Simulation summary

Sr3WO6 in C2/m was studied in MS2 (remark: doubtful: it includes the strain energy of another functional's geometry), where its ΔH_f equals -2.84 eV atom⁻¹.
monoclinic PbCs2Ge2Te4 in C2/m was studied in SevenNet-0 (machine-learned potential) (remark: doubtful: it relaxed to a cell whose proportions differ from the given one's by over 8%), where its ΔH_f equals -0.56 eV atom⁻¹.